compound  space group  method  result
Pt6Cd3Ag  Pm  DFT (PBEsol)  average nearest-neighbor distance around Ag (CN = 12) 2.835 angstrom; average nearest-neighbor distance around Cd (CN = 12) 2.832 angstrom
Pt2Cu3Ag3  #69  r2SCAN meta-GGA  average nearest-neighbor distance around Ag (CN = 12) 2.748 angstrom
Lu3Pd6AgAu2  C2/m  r2SCAN meta-GGA  average nearest-neighbor distance around Ag (CN = 12) 2.901 angstrom; average nearest-neighbor distance around Au (CN = 12) 2.897 angstrom
AgAu5In  #8  r2SCAN meta-GGA  average nearest-neighbor distance around Ag (CN = 12) 2.934 angstrom; average nearest-neighbor distance around Au (CN = 12) 2.941 angstrom
Ag3PtCu2Al2  #69  r2SCAN meta-GGA  average nearest-neighbor distance around Ag (CN = 12) 2.756 angstrom